compound; space group; method; remark; result
Si1 Te1; Cmc21; r²SCAN+rVV10; -; "field gradient Vzz (Si) -3.07 ×10²¹ V/m²; field gradient's asymmetry (Si) 0.62; field gradient Vzz (Te) -58.3 ×10²¹ V/m²; field gradient's asymmetry (Te) 0.39"
C16H13IN2S; P-1; r²SCAN+rVV10; -; electron effective mass 6.60 m_e
In2 Mg1 Se4; R-3m; r²SCAN+rVV10; -; "gap slope with pressure 42.3 meV/GPa; theoretical gap slope with log volume -1.40 eV; theoretical least direct gap slope with log volume -1.36 eV; hydrostatic bulk modulus 33.1 GPa"
Ge1 Ni1 Pd1; P-62m; r2SCAN; -; "absorption of a small sphere in water (400 to 700 nm) 16 μm²/μm³; absorption of a small sphere in water (700 to 1350 nm) 4.6 μm²/μm³"
RbGdTeSe; R3m; r²SCAN+rVV10; -; "nearest neighbours (Gd–Se) 2.93 Å; nearest neighbours (Gd–Te) 3.10 Å; nearest neighbours (Rb–Se) 3.45 Å"
Ba1 Br6 Pb1 Sr1; P-31c; r²SCAN+rVV10; -; "electrons per atom (filled shells, Ba 5p) 6.0; band centre from the valence band top (filled shells, Ba 5p) -11.45 eV; electrons per atom (filled shells, Pb 6s) 2.0; band centre from the valence band top (filled shells, Pb 6s) -6.02 eV; electrons per atom (filled shells, Pb 6p) 1.4; electrons per atom (filled shells, Br 4p) 5.7"
In1 Ta3; P4/mmm; r2SCAN; -; "interband ε2 (0.5 eV) 32; interband ε2 (0.75 eV) 25; interband ε2 (1 eV) 28; interband ε2 (1.25 eV) 28; interband ε2 (1.5 eV) 35; interband ε2 (2 eV) 22"
Fe5SiB2; I4/mcm; r2SCAN; -; formation energy -0.27 eV/atom
Tl2CuZnF6; I4/mmm; r2SCAN; -; magnetic moment 0.00 μB/atom
La2 Te1; I4/mmm; r²SCAN+rVV10; -; "plasma frequency 3.54 eV; rms Fermi velocity 4.23 ×10⁵ m/s; resistivity times mean free path 18.2 ×10⁻¹⁶ Ω m²; lowest plasma frequency 2.15 eV; highest plasma frequency 4.06 eV; resistivity times mean free path along best axis 14.6 ×10⁻¹⁶ Ω m²"
Ba1 Pt1 Zn1; P63/mmc; r2SCAN; -; volume 26.1 Å³/atom
RbZnNpS3; Cmcm; r²SCAN+rVV10; -; "electron density of states mass 1.1 m_e; effective density of conduction states at 300 K 2.8e+19 per cm³; distance to the next conduction band of its spin 0.01 eV; hole mass 3.8 m_e; hole density of states mass 4.9 m_e; effective density of valence states at 300 K 2.8e+20 per cm³"
Ca2Pd6Sn; P-3m1; r2SCAN; -; "mean Bader charge (Ca) 1.41 e; mean Bader charge (Pd) -0.56 e; mean Bader charge (Sn) 0.55 e"
V2AlC MAX phase; -; r2SCAN; -; "reflectance (450 nm) 48 %; reflectance (550 nm) 44 %; reflectance (633 nm) 41 %; reflectance (650 nm) 41 %"
Cs2V3O8; P4bm; r²SCAN+U; -; "gap slope with pressure -28.7 meV/GPa; theoretical gap slope with log volume 1.03 eV; theoretical least direct gap slope with log volume 1.04 eV; log moment slope with log volume 0.09; hydrostatic bulk modulus 35.9 GPa"
Sc2ZrPdO; P4/mmm; r2SCAN; -; "colour CIELAB (L*) 78; colour CIELAB (a*) -9; colour CIELAB (b*) 5; colour CIELAB (C*) 10"
TiTaFeIr; F-43m; r2SCAN; -; "unscreened plasma energy of free electrons 3.96 eV; lowest plasmon 17.03 eV; sunlight absorbed by an opaque piece 42 %; daylight through a 10 nm film 21 %; mean interband ε2 from 800 to 2500 nm 38"
Fe1 S5 Th2; C2/c; r2SCAN; -; "electrons per atom (filled shells, Fe 3d) 6.3; band centre from the valence band top (filled shells, Fe 3d) -3.17 eV; electrons per atom (filled shells, Th 6d) 2.2; electrons per atom (filled shells, Th 5f) 0.6; band centre from the valence band top (filled shells, Th 5f) -2.35 eV; electrons per atom (filled shells, S 3p) 4.6"
Al1 Ir4 Si3 Y2; P-4m2; r2SCAN; -; bulk modulus 186 GPa
Pd1 Sc2 Zn16; R3m; r2SCAN; -; "states at the Fermi level per eV per atom of its element (Sc 3d) 1.23; states at the Fermi level per eV per atom of its element (Pd 4d) 0.17; states at the Fermi level per eV per atom of its element (Zn 3d) 0.008"
Ni3C; P6322; r2SCAN; -; states at the Fermi level 0.59 per eV per atom
Cu1 In2 Mg2; Ibam; r2SCAN; elastically unstable; "elastic constant (C44) -12.7 GPa; elastic constant (C55) 3.2 GPa; elastic constant (C66) -6.4 GPa"
V2CoPt6; Fmmm; r2SCAN; -; resistivity times mean free path along worst axis 25.7 ×10⁻¹⁶ Ω m²
Mg3Se2S; Cc; r²SCAN+rVV10; -; "bulk over shear modulus 2.96; longitudinal sound speed 5.17 km/s; transverse sound speed 2.49 km/s; mean sound speed 2.80 km/s; Debye temperature 286 K; minimum lattice thermal conductivity 0.66 W/(m K)"